the magnesium zinc cadmium sulfide Mg3Zn2Cd3S8 (space group Pm) was studied in rSCAN, where its effective mass of electrons equals 0.21 m_0.
Ge2SSe (space group P21/m) (+1.2% biaxial strain in the (001) plane) was studied in LDA, where its effective mass of electrons equals 0.22 m_0.
the hafnium zirconium titanium oxide HfZrTi2O8 (space group P2) was studied in LDA (remark: doubtful), where its effective mass of electrons equals 3.51 m_0.
Within PBEsol, Sc2GaAl3N6 (space group Cm) (+1% uniaxial strain along [001]) is found to have an effective mass of electrons of 0.29 m_0.